First-principles data

monoclinic HfO2 (P2_1/c), Sr(Hf)-V(O) associate, charge -1, spin 1/2, on the O site with 3 Hf at a mean 2.08 Å, about C1 symmetry, nucleus: O with 3 Hf at 2.05 to 2.16 Å, 3.72 Å from the atom with the most spin
functional: PBEsol on HSE06 geometries
¹⁷O A_iso: -9.18 MHz
anisotropic part b of the ¹⁷O hyperfine interaction (A∥ = a_iso + 2b): -1.31 MHz
¹⁷O quadrupole coupling constant: 1.28 MHz
Voronoi atomic spin population ρ: 0.039 electrons